First-principles data

Calculations on CaCuAs in P6̄2m, hexagonal with MACE-MPA-0 (machine-learned potential) yield a shear modulus (Hill average) of 33.08 GPa, a Young's modulus (Hill average) of 84.65 GPa, an elastic constant C11 of 92.66 GPa, an elastic constant C12 of 45.07 GPa, an elastic constant C13 of 44.52 GPa and an elastic constant C33 of 127.0 GPa.
With PET-OMat-S (machine-learned potential), we obtain for Cu₆Ru₆Nb₃Ir in P3m1, trigonal a shear modulus (Hill average) of 75.18 GPa, a Young's modulus (Hill average) of 199.8 GPa, a highest zone-centre vibration of the computed cell of 251.5 cm⁻¹, an energy of mixing from Cu3Ru3Ir2 and Cu3Ru3Nb2 in the P-3m1 structure of 19.54 meV/atom, a Poisson's ratio (Hill average) of 0.329 and a longitudinal speed of sound in a polycrystal of 5.251 km/s.